DFT results

GGA-PBEsol run on GdZrSb (I4/mmm) finished: current weighted mean free path at 300 K = 4.7 nm, currents spin polarisation towards the majority = 26 %
GGA-PBEsol run on NiPt3 (#123) finished: current weighted mean free path at 300 K = 9.9 nm